Q: What does r2SCAN give for the P-doped a-Ni0.50(Si,Ge)0.50/Si0.5Ge0.5 interface (sample 4, dopant on Si site 4 in layer 2, coordination 1 Ni + 2 Ge + 2 Si)?
A: The volume added by the dopant is 0.0112 Å³, the energy left once the dopant is taken out is 0.00028 eV and the volume change left once the dopant is taken out, in size is 0.035 Å³.

Q: What does MP2 (PySCF, basis: jun-cc-pV(Q+d)Z) give for the insertion reaction of BF with the H3Si-Cl bond?
A: The insertion barrier is 51.69 kJ/mol.

Task: estimate the r2SCAN (VASP, free layers: 2, k points: 12, layers: 4) result for the O/Au(111) system at an applied strain of -2%.
Answer: O adsorption energy at 1/4 ML 0.03 eV and change in work function at 1/4 ML 0.74 eV

Task: estimate the BEEF-vdW (VASP, free layers: 2, k points: 12, layers: 4, spin orbit: False) result for O_ads on Os/Ir(111) capped with one monolayer of Al.
Answer: O adsorption energy at 1/4 ML -4.66 eV and upright O vibration at 1/4 ML 466 cm⁻¹

Q: What does LDA (CP2K, on a learned potential's structure, grid ry: 600, mesh ang: 28, transmission mesh ang: 130) give for a Σ3(112) boundary in molybdenum, modeled in a 2-fold cell and decorated with interstitial O in void 1 and interstitial C in void 2?
A: The specific resistance is 1.280 fΩ m².

Task: estimate the r2SCAN (our DFT code, unrelaxed) result for As for Si in plane 2 (site 7, with 2 Ti and 4 Si as neighbours) at a contact of amorphous Ti0.50Si0.50 on Si, wide sample 1.
Answer: segregation energy from the bulk -0.41 eV and shift of the electron barrier -0.083 eV

Task: estimate the HSE06 with spin–orbit coupling result for As_Si at the a-Ti0.50(Si,Ge)0.50/Si0.5Ge0.5 contact (sample 7, plane 4, site 1, neighbours: 3 Ge, 1 Si).
Answer: segregation energy from the bulk -0.58 eV and shift of the electron barrier -1.21 eV

Q: What does ωB97M-V (PySCF, def2-TZVPD, basis: jun-cc-pV(T+d)Z) give for H3Si-OCH3 bond activation by insertion of Ga(CH3)?
A: The reaction energy is -42.63 kJ/mol.

Task: estimate the r2SCAN (VASP, free layers: 3, k points: 16, layers: 6) result for an O adlayer on a monolayer Os film on Au(111) under an imposed strain of -3%.
Answer: O adsorption energy at 1/4 ML -3.60 eV

Task: estimate the HSE06 result for the Te jump between two O neighbors of Si⁴⁺ in Si(001)/SiO2 interface model A (site 21, Si-O-Si bond angles of 144° and 139°).
Answer: migration barrier 1.26 eV

Task: estimate the r2SCAN (VASP, on a learned potential's structure, mesh: 2) result for phosphorus diffusing via the 138° Si³⁺–O–Si³⁺ linkage at site 19 of Si(110)/SiO2 interface model C.
Answer: energy change in the hop -0.03 eV

Q: What does r2SCAN (VASP, free layers: 4, k points: 16, layers: 7) give for oxygen adsorbed on Al(111) with a subsurface Ir layer?
A: The O adsorption energy at 1/4 ML is -4.84 eV and the change in work function at 1/4 ML is 0.18 eV.

Task: estimate the LDA (SIESTA, on a learned potential's structure, single-ζ) result for a Σ3(112) grain boundary in Ir with Si in hole 1.
Answer: specific resistance 0.585 fΩ m²

Q: What does r2SCAN (CP2K, on a learned potential's structure, mesh ang: 28, transmission mesh ang: 130) give for the second configuration of the Σ3(111) grain boundary in copper with interstitial carbon at site 1 (6-fold cell)?
A: The specific resistance is 0.433 fΩ m².

Task: estimate the r2SCAN (VASP) result for the O/Co(0001) system at an applied strain of -3%.
Answer: O adsorption energy at 1/4 ML -2.66 eV, O adsorption energy from 1/4 to 1/2 ML -1.55 eV and O adsorption energy from 1/2 to 1 ML -0.65 eV

Q: What does r2SCAN (VASP, unrelaxed, k points: 4) give for a substitutional arsenic impurity at the amorphous-Mo0.33Si0.67-on-Si contact (sample 1, atomic plane 1, Si site 2, first shell of 2 Mo and 3 Si)?
A: The segregation energy from the bulk is -0.31 eV and the shift of the electron barrier is -0.103 eV.

Task: estimate the r2SCAN result for a (10-14) grain boundary in Ru with O in hole 1.
Answer: segregation energy per defect -2.55 eV, boundary energy 0.36 J/m², excess volume 0.466 Å and specific resistance 0.618 fΩ m²

Q: What does HSE06 (VASP, on a learned potential's structure, coarse mesh) give for a Σ13(510) W grain boundary with P at interstitial site 3?
A: The segregation energy per defect is -2.27 eV and the boundary energy is 1.33 J/m².

Q: What does r2SCAN give for a-Ti0.50Si0.50/Si (contact sample 14, dopant: Sn_Si, plane 3, site 1, NN: 4 Si) (remark: the film changed)?
A: The volume added by the dopant is 11.9 Å³, the energy left once the dopant is taken out is -0.086 eV and the volume change left once the dopant is taken out, in size is 4.5 Å³.

Q: What does r2SCAN (VASP, free layers: 2, k points: 12, layers: 6) give for an O adlayer on a monolayer Ir film on Pt(111) under an imposed strain of -3%?
A: The O adsorption energy at 1/4 ML is -2.15 eV and the O adsorption energy from 1/4 to 1/2 ML is -1.59 eV.

Task: estimate the BEEF-vdW (VASP) result for oxygen on the (110) face of niobium after a 300-langmuir dose of O2 at 600 K.
Answer: adsorption energy of the last O atoms -3.38 eV and mean O adsorption energy -4.11 eV

Q: What does r2SCAN (our DFT code, on a learned potential's structure, mesh ang: 32) give for a Σ13(320) grain boundary in Rh with S in hole 1 and Si for its roomy atom and P for its tight atom?
A: The segregation energy per defect is -1.15 eV and the boundary energy is -0.54 J/m².

Q: What does HSE06 give for the model B (110) Si/SiO2 interface with S moving along Si³⁺-O-Si⁴⁺ (crossing site 26, Si-O-Si angle 138°)?
A: The migration barrier is 0.23 eV.

Q: What does r2SCAN give for Σ7(123) Mo GB + V_Mo (tight site, 2× cell)?
A: The segregation energy per defect is -1.54 eV, the boundary energy is 2.664 J/m², the excess volume is 0.358 Å and the specific resistance is 0.932 fΩ m².

Q: What does HSE06 with spin–orbit coupling give for a substitutional boron impurity at the amorphous-Ti0.50Si0.50-on-Si contact (sample 10, atomic plane 1, Si site 1, first shell of 1 Ti and 4 Si)?
A: The segregation energy from the bulk is -0.86 eV and the shift of the electron barrier is 0.201 eV.

Task: estimate the HSE06 (VASP, on a learned potential's structure) result for the Ge hop across Si-O-Si unit no. 9 (129°), along Si(IV)-S-Si(IV) formed by S-for-O substitution, in SiO2 glass (model B, strain -3.9%, total charge +1).
Answer: energy change in the hop 0.390 eV

Q: What does r2SCAN (our DFT code, on VASP's structure) give for substitutional gallium on silicon site 1 of the film, surrounded by 2 Ge and 2 Si atoms, in sample 11 of an amorphous Ti0.50(Si,Ge)0.50 contact to Si0.5Ge0.5?
A: The segregation energy from the bulk is -0.58 eV and the shift of the electron barrier is 0.138 eV.

Task: estimate the a tunnelling model on HSE06 with spin–orbit coupling result for a-Y0.33Si0.67/Si (contact sample 4, dopant: B_Si, plane 1, site 1, NN: 4 Si).
Answer: log10 of the contact resistivity in Ω cm² -9.24

Task: estimate the r2SCAN (VASP, on a learned potential's structure, mesh: 2) result for Si hopping along B(for Si⁰)-Si²⁺-O at a Si(001)/SiO2 interface, model A (entry 24: Si-Si 2.32 Å, Si-O-Si 139°).
Answer: energy change in the hop -0.810 eV

Task: estimate the PET-MAD (a learned potential) result for the C jump between two O neighbors of Si⁴⁺ in amorphous SiO2 (structure A, around site 79, Si-O-Si = 137° and 138°).
Answer: energy change in the hop 0.120 eV and migration barrier 2.38 eV

Q: What does LDA (CP2K, unrelaxed, basis: double-ζ polarised, mesh ang: 28, reach ang: 12, transmission mesh ang: 130) give for a 2× Cu Σ5(210) grain-boundary supercell with O inserted interstitially at site 1?
A: The specific resistance is 0.501 fΩ m².

Task: estimate the r2SCAN (CP2K, on a learned potential's structure, mesh ang: 28, transmission mesh ang: 130) result for a Σ11(113) grain boundary in Rh with C in hole 1.
Answer: specific resistance 0.424 fΩ m²